transition-state theory on r²SCAN+rVV10 run on chlorinated monoclinic HfO₂(1̄11) slab with a terminal Cl density of 2.3 nm⁻² and a bridging Cl density of 6.9 nm⁻², reaction Mo(PhEt)2 → Mo(PhEt)* + PhEt (Mo(PhEt)2 = bis(ethylbenzene)molybdenum), 1.31 nm² slab cell, gas phase at 10 Pa (remark: this method missed its lab check on sticking probabilities; a lower path may exist; a spin crossing wasn't calculated; an electron probably moves on adsorption; includes the strain of a crowded layer; the saddle may be that of another motion) finished: log10 of the net rate per site in s⁻¹ at 150 °C, ignoring competing reactions = -10.8, log10 of the net rate per site in s⁻¹ at 250 °C, ignoring competing reactions = -8.9, log10 of the net rate per site in s⁻¹ at 350 °C, ignoring competing reactions = -7.5, log10 of the net rate per site in s⁻¹ at 450 °C, ignoring competing reactions = -6.6